crystal; space group; system; functional; remark; E_form (EF at midgap) [eV]
GeAt4O12; P-1; Sb on Ge's site, in equilibrium with the phases into which the crystal would decompose; r2SCAN with HSE06 band edges; further charges may be stable; -0.55
Al₃O₃N; R-3m; Si incorporated on the Al sublattice, site 9d at 0.5 0 0.5, in the growth that favours it most; r2SCAN with HSE06 band edges; further charges may be stable; 0.52